- FeMn (space group P4/mmm), (101) surface, 5.9-Å-thick slab: WC (remark: doubtful) work function φ 5.02 eV
- TaW2 (space group Fmmm), (001) surface, 20.3-Å-thick slab: r2SCAN meta-GGA work function φ 4.93 eV
- FeNi (space group R-3m), (11-20) surface, 4.9-Å-thick slab: GGA-PBEsol work function φ 4.38 eV
- fcc Co, (001) surface, 13.8-Å-thick slab: RPBE work function φ 4.44 eV; vs measured: Co (fcc, Fm-3m): work function = 5 eV
- HfSeTe (space group P3m1), two-dimensional structure, 2 monolayers: MS2 (remark: doubtful) work function φ 4.88 eV
- AlCuNi (space group I4mm), (110) surface, 6.2-Å-thick slab: DFT-LDA work function φ 4.87 eV
- HfTe2, two-dimensional structure: DFT-LDA (remark: doubtful) work function φ 5.04 eV
- GeSe2, neutral point defect Se_{Ge} in a sheet, 36-atom supercell: GGA-PBE (remark: doubtful) work function φ 5.61 eV
- OS2Ti2 (space group P-6m2), (11-20) surface, 8.4-Å-thick slab: GGA-PBEsol work function φ 4.48 eV
- CrNbSe4 (space group P2/m), sheet, 2 layers: GGA-PBE work function φ 5.27 eV
- Mg2Sb3 (space group P-3m1), (11-20) surface, 7.2-Å-thick slab: PBE+D3(BJ) work function φ 4.45 eV
- GeSiZr (space group C2/c), (001) surface, 11.3-Å-thick slab: GGA-PBEsol work function φ 3.59 eV
- θ-Al2Cu (space group I4/mcm), (100) surface, 6.1 Å film: PBEsol+D3(BJ) work function φ 4.52 eV
- AuGa, (001) thin film, ca. 9 Å thick: r2SCAN meta-GGA work function φ 4.30 eV
- InScNBi (space group P3m1), (11-20) surface, 3.6 Å film: revPBE (remark: doubtful: the cells may differ in a second way, such as a distortion that only some of them made, so their differences needn't come from the stated change) work function φ 3.60 eV
- La3Sn7 (space group Cmmm), (100) surface, 6.8-Å-thick slab: PW91 work function φ 3.47 eV
- ordered NbAs0.5P0.5 (space group Pc), (010) surface, 4.8-Å-thick slab: GGA-PBE work function φ 4.79 eV
- AlB2-type NbB2 (space group P6/mmm), (11-20) surface, 7.7 Å film: WC work function φ 4.60 eV; vs measured: NbB2 (P6/mmm): work function = 3.65 eV (thermionic emission)
- tetragonal rutile O2V, (100) surface, 4.5-Å-thick slab: r2SCAN meta-GGA work function φ 5.37 eV; vs measured: O2V (P21/c): work function = 4.81 eV
- beta-SrSi2 (space group I41/amd), (110) surface, 6.3 Å film: PBE+D3 work function φ 3.49 eV
- FeB-type TiSi (space group Pnma), (100) surface, 13.1 Å film: DFT-LDA work function φ 3.15 eV
- TiPtNiAl3 (space group Amm2), (010) surface, 5.8 Å film: r2SCAN meta-GGA work function φ 4.51 eV
- L1₁-ordered CuPt, (10-10) surface, 5.5-Å-thick slab: GGA-PBE work function φ 5.07 eV
- ordered FeSe0.5Te0.5 (space group P-6m2), (11-20) surface, 6.0-Å-thick slab: GGA-PBE work function φ 4.98 eV